| crystal | space group | system | theory | remark | result |
|---|---|---|---|---|---|
| an isolated pair of neutral Y and Hf atoms | - | lowest electronic state found, positive if the Hf end is positive | scalar-relativistic r²SCAN | - | dipole moment (0.35 Å apart) -2.23 D; dipole moment (0.4 Å apart) -0.03 D; dipole moment (0.45 Å apart) 2.82 D; dipole moment (0.5 Å apart) -0.54 D; dipole moment (0.6 Å apart) -1.79 D; dipole moment (0.7 Å apart) -1.73 D |
| Si | Fd-3m | ordered alloy with B on 1 of 32 Si sites, neutral Si31B cell of symmetry I-43m, in tension along [111], other stresses relaxed | PBEsol | - | true tensile stress (at 15% tensile strain) 20.0 GPa; true tensile stress (at 17.5% tensile strain) 21.1 GPa; true tensile stress (at 18.7% tensile strain) 21.2 GPa; true tensile stress (at 20% tensile strain) 21.1 GPa; true tensile stress (at 22.5% tensile strain) 20.6 GPa |
| amorphous GeS2 | - | reaction Ge-S + HF → Ge-F + H-S of one molecule with one Ge-S bond, at one 2.25 Å bond picked for a low transition state, with the attacked Ge bonded to 4 S, and the leaving S to 2 Ge at an angle of 104° to the bond | rev-vdW-DF2 on r²SCAN+rVV10 geometries | the same calculation in r2SCAN+rVV10 missed its lab check on reaction energies; a learned potential made the glass; other bonds change too; includes a lasting rearrangement of the glass | reaction energy (from the free gas and the empty glass, negative if favourable) -0.45 eV |
| SiHF adsorbed on Mo(321) | - | - | rev-vdW-DF2 | - | shortest bond from adsorbate Si to surface Mo 2.53 Å; shortest bond from adsorbate H to surface Mo 1.84 Å; F-Si bond length within the adsorbate 1.64 Å; Si-H bond length within the adsorbate 1.73 Å |
| bare TiN(100) surface | - | reaction [C2H3O2]* + Zr(NMe2)4 → NMe2* + [C2H3O2]Zr(NMe2)3* (Zr(NMe2)4 = tetrakis(dimethylamido)zirconium) at a full inhibitor layer of acetic acid (bound by AcOH → C2H3O2* + ½ H2; 5.6 per nm²), less one molecule per cell,, 1.78 nm² cell | rev-vdW-DF2//r²SCAN+rVV10 | not checked against measurements | reaction energy (from the separated reactants to the adsorbed products) -0.15 eV |
| a-TiO$_{2}$ (4.1 OH/nm²) | - | reaction O-H* + MoO2Cl2 → O-MoO2Cl* + HCl at a full inhibitor layer of (dimethylamino)trimethylsilane (bound by SiMe3(NMe2) + H* → SiC3H9* + C2H7N; 3.4 per nm²), less one molecule per cell,, 1.46 nm² cell, gas at 10 Pa | transition-state theory on rev-vdW-DF2//r²SCAN+rVV10 | not checked against measurements; one patch of a glass that a learned potential made; with estimated vibrations | Arrhenius activation energy of the reaction from the adsorbed state (400 °C) 0.68 eV; log10 of the rate constant of the reaction from the adsorbed state in s⁻¹ (400 °C) 8.2; log10 of the reverse rate constant in s⁻¹ (400 °C) 9.1; log10 of the reaction probability per collision (400 °C) -5.7 |
| MoSi$_{2}$ | I4/mmm, #139 | free-standing 1.17 nm thick (001) film, 9 atomic layers, both faces Si-terminated and cut 1.29 Å above the next Mo layer, 300 K, current along [110] | RPBE on rescaled r²SCAN geometries | not checked against measurements | ballistic conductance per width 3.76 G₀/nm; ballistic conductance per cross-sectional area 0.246 ×10¹⁵ S/m²; ratio to the bulk's ballistic conductance per area 2.12; ratio to the bulk's conductivity (at the same constant relaxation time) 1.86 |
| gas-phase dissociative ionization e⁻ + RuMeCl2 → RuMeCl⁺ + Cl + 2 e⁻ | - | - | B2GP-PLYP-D3(BJ)//ωB97X-D3(BJ) | not checked against measurements | thermochemical threshold energy at 0 K 11.80 eV |
| polar orthorhombic (Pca21) Hf$_{0.5}$Zr$_{0.5}$O$_{2}$ with Ga on 6.25% of the cation sites and compensating vacancies on 1.56% of the O sites | - | stress-free, one quasi-random Hf15Zr15Ga2O63 cell, lowest unconstrained path found for polarization reversal in 32 formula units | HSE06 on r²SCAN+rVV10 geometries | not checked against measurements | switching barrier 26.6 meV per formula unit |
| Si–Si bond-breaking reaction of NH$_{4}$⁺/F⁻ with Si(SiH$_{3}$)F$_{2}$-SiH$_{3}$, a cluster model for silicon, in water | - | 3 further explicit waters, etchant at 1 mol/L, its parts already together, associative path | DLPNO-CCSD(T)/CBS//B3LYP-D4 plus ωB97M-V/SMD solvation | this method missed its lab check; in ωB97M-V/SMD it lies below a neighboring minimum, so is no barrier from that side | Gibbs energy of the third transition state relative to the separated reactants (2 H transfers, 25 °C) 52.8 kJ/mol |
| ordered Hf$_{0.5}$Zr$_{0.5}$O$_{2}$ | Pc, #7 | H interstitial adjacent to an O-site vacancy, polar orthorhombic phase, Hf and Zr in alternate (001) planes, charge -2, spin 1/2, on the O site with 1 Hf and 2 Zr at a mean 2.11 Å, about C1 symmetry, nucleus: O with 1 Hf at 2.09 Å and 2 Zr at 2.10 to 2.13 Å, 3.59 Å from the atom with the most spin | HSE06 | - | principal ¹⁷O hyperfine value (smallest in size) -2.07 MHz; principal ¹⁷O hyperfine value (middle in size) -2.34 MHz; principal ¹⁷O hyperfine value (largest in size) -13.3 MHz; core-polarization part of the isotropic ¹⁷O hyperfine coupling 2.47 MHz |
| m-HfO$_{2}$ | - | Hf-site W, charge +1, spin 1/2, about C1 symmetry, nucleus: O with 1 W at 2.08 Å and 3 Hf at 2.19 to 2.31 Å, 2.08 Å from the atom with the most spin, mean of 2 alike | r²SCAN on HSE06 geometries | - | quadrupole coupling eQVzz/h of ¹⁷O -2.60 MHz; net spin on the atom (in its Voronoi cell) 0.038 electrons |
| bare Rh(111) | - | reaction MoF6 → MoF5* + F* (dissociative adsorption), 0.99 nm² cell | rev-vdW-DF2//r²SCAN+rVV10 | not checked against measurements; its electronic state is in doubt; r2SCAN+rVV10's magnetism here may be an artefact | adsorption energy before reaction (negative if bound) -0.88 eV; reaction energy (from the separated reactants to the product) -0.50 eV; reaction energy (from the separated reactants to the product, at the best site found) -0.57 eV |
| an isolated pair of neutral N and Ni atoms | - | lowest electronic state found, relative to the separate atoms | scalar-relativistic LDA | not checked against measurements | interaction energy (0.9 Å apart) 30.77 eV; interaction energy (1 Å apart) 15.60 eV; interaction energy (1.1 Å apart) 6.364 eV; interaction energy (1.2 Å apart) 0.840 eV; interaction energy (1.3 Å apart) -2.283 eV; interaction energy (1.4 Å apart) -3.876 eV |
| gas-phase reaction Ir(CH2CHCH2)(CO)3 → Ir(CH2CHCH2)(CO)2 + CO | - | - | RPBE//PBE0-D3(BJ) | not checked against measurements | reaction enthalpy at 298 K 56.2 kJ/mol |
| an adlayer of PF3 on Si-terminated NiSi2(111) | - | 1.15 nm² cell | rev-vdW-DF2 | not checked against measurements | mean adsorption energy per adsorbate (negative if bound) (1.7 per nm²) -0.06 eV; mean adsorption energy per adsorbate (negative if bound) (2.6 per nm²) -0.09 eV |
| cubic Y2O3 | Ia-3 | interstitial O, charge -2 | r²SCAN | such values missed their lab check, which had only other elements | initial-state Y 3d binding-energy shift from the perfect crystal (mean over 3 atoms 2.2 Å from the defect's centre, the lower in value of 2 sorts there) -0.71 eV; initial-state Y 3d binding-energy shift from the perfect crystal (one atom 2.2 Å from the defect's centre, the higher in value of 2 sorts there) -0.63 eV |
| low quartz (SiO$_{2}$) | - | O self-interstitial adjacent to Si-site Ge, charge -1, spin 1/2, about C1 symmetry, nucleus: O with 1 Si at 1.70 Å and 1 Ge at 1.91 Å, part of the defect and with the most spin | HSE06 | - | net p spin on the atom (in its PAW sphere) 0.472 electrons |
| single Mo atom on freestanding pristine monolayer WSe$_{2}$ in the 1H phase | - | where it lands, in a periodic sheet of 81 atoms | HSE06+rVV10 on r²SCAN+rVV10 geometries | - | highest filled level relative to the vacuum (on the atom's side) -4.23 eV; lowest empty level relative to the vacuum (on the atom's side) -3.51 eV |
| H-passivated GaN(0001) (2×2) surface with N adatoms | - | neutral Sn atom on Ga's site, 1.05 nm² cell | r²SCAN+rVV10 | this method missed its lab check; the dopant has lost some of that site's bonds; the polar slab has an unscreened field | segregation energy from the fifth atomic layer to the third atomic layer (negative if favourable) -0.95 eV |
| single Pt-for-Ni substitution 4.3 Å under the terminating Al plane of NiAl(100) | - | - | RPBE on rescaled rev-vdW-DF2 geometries | the same calculation in rev-vdW-DF2 missed its lab check on pure metals; the clean slab may be magnetic | substitution energy (Pt taken from solid Pt, Ni returned to ferromagnetic solid Ni) -0.55 eV |
| the gas-phase reaction MoO(OiPr)4 → Mo(O)H(OiPr)3 + Me2CO | - | - | PBE0-D3(BJ) | not checked against measurements | reaction enthalpy at 298 K 129.9 kJ/mol; reaction entropy at 298 K and 1 bar 211 J/(mol K) |
| otherwise hydrogen-covered (000$\bar{1}$) face of 4H-SiC with bilayer steps | - | reaction SiCl2(g) → SiCl2* (addition to dangling bonds; one Si atom bonds to the bare site) at a bare Si atom at a step's edge, a neighbouring Si bears H, 2.62 nm² cell | HSE06-D3(BJ)//r²SCAN+rVV10 | not checked against measurements | reaction energy (from the separated reactants to the product) -2.23 eV |
| elementary step CHCHCHCC* + * → CHCHCH* + C2* on Al-terminated RuAl(100) | - | - | harmonic transition-state theory on optB88-vdW//rev-vdW-DF2 | the same calculation in rev-vdW-DF2 missed its lab check on barriers; the barrier may be too low, as DFT didn't follow the whole path | log10 of the forward rate constant in s⁻¹ (200 °C) 2.5; log10 of the forward rate constant in s⁻¹ (300 °C) 4.5; log10 of the forward rate constant in s⁻¹ (400 °C) 5.8; log10 of the backward rate constant in s⁻¹ (300 °C, per site at unit coverages) 5.1 |
| 5-layer stack of WS2 in AbA BcB CbC BcB AbA stacking | - | sites lettered from the bottom, anions in capitals | rev-vdW-DF2 with spin-orbit coupling | not checked against measurements | mean electrostatic potential at layer 2's atoms minus layer 1's (from the bottom) -51.9 mV; mean electrostatic potential at layer 3's atoms minus layer 2's (from the bottom) -0.9 mV; mean electrostatic potential at layer 4's atoms minus layer 3's (from the bottom) 0.9 mV; mean electrostatic potential at layer 5's atoms minus layer 4's (from the bottom) 51.9 mV |
| the gas-phase dissociative ionization e⁻ + HOCH2CH2OH → CH2CH2OH + OH⁺ + 2 e⁻ | - | parent molecule: ethylene glycol | PBE0-D3(BJ)//ωB97X-D3(BJ) | - | thermochemical threshold energy at 0 K 16.88 eV |
| amorphous Al$_{2}$O$_{3}$ with 7.2 F/nm² | - | reaction Al* + 3 F* + 2 HBr(g) → Al vacancy + AlFBr2(g) + 2 HF(g) at a top Al atom (originally bonded to 2 O and 2 F), 1.11 nm² cell | HSE06-D3(BJ)//r²SCAN+rVV10 | r2SCAN+rVV10 missed its lab check on which materials etch; one patch of a glass that a learned potential made; the surface is metastable, as it has a lower form | overall reaction energy per atom removed 3.48 eV |
| WF + S⁺ dissociation channel of isolated WSF⁺ | - | - | ωB97M-V//ωB97X-D3(BJ) | not checked against measurements | dissociation energy at 0 K 7.49 eV |
| WZ Al$_{0.75}$Sc$_{0.25}$N(0001) between (0001)-oriented hafnium plates with no voltage across them | - | 8 cation planes thick, ordered alloy with zigzag chains of the rarer cation, hcp Hf strained to fit the film, single domain | spin-polarized r²SCAN+rVV10 on geometries relaxed without spin | the same calculation in r2SCAN+rVV10 missed its lab check; an interface reacted; includes any change in the interface's bonding | change in the electron barrier on polarization switching (pointing away from the electrode minus toward it) -0.81 eV |
| otherwise clean silicon(111)-2×2 with adatoms | - | reaction H* + H* → H2(g) (recombinative desorption) at an adatom and the nearest rest atom (Ge-H and Ge-H), 1.54 nm² cell | r²SCAN+rVV10 | this method missed its lab check on barriers; its electronic state is in doubt | activation barrier 1.79 eV; reverse barrier (from the adsorbed products) 0.67 eV |
| AlHI$_{2}$ on Al-terminated Al$_{3}$Ta(110) | - | - | optB88-vdW//rev-vdW-DF2 | the same calculation in rev-vdW-DF2 missed its lab check on binding energies | harmonic free energy of adsorption at 10 Pa (200 °C) -1.10 eV; harmonic free energy of adsorption at 10 Pa (300 °C) -0.82 eV; harmonic free energy of adsorption at 10 Pa (400 °C) -0.55 eV |
| Cu(100), with half a layer of Cl in fourfold hollows (c(2×2)) | - | surface Cu atom (bonded to 12 Cu; 3.4 Å below the surface's top heavy atom; one of 16 alike) | PBEsol ΔSCF on r²SCAN+rVV10 geometries | - | core-level Cu 2p3/2 binding energy (from the Fermi level, calibrated to one measured line) 932.74 eV; core-level Cu 2p3/2 binding-energy shift (relative to the substrate's own line) -0.07 eV |